We ran r2SCAN+rVV10 on wurtzite Zn0.67Mg0.33O with 4.17% Na on the cation sublattice compensated by V_O on 2.08% of O sites (stress-free, Zn30Mg16Na2O47 SQS supercell, one configuration) (remark: not checked against measurements) and found that its longitudinal bulk acoustic wave velocity along the c axis, open circuit is 6.61 km s⁻¹. When the etch reaction Ni(s) + 2 Hhfac(g) → Ni(hfac)2(g) + H2(g) of solid Ni (space group Fm-3m) is calculated with r2SCAN+rVV10 (remark: a structure isn't fully relaxed; another spin state is close in energy), the overall reaction energy, normalized per atom removed is 0.16 eV.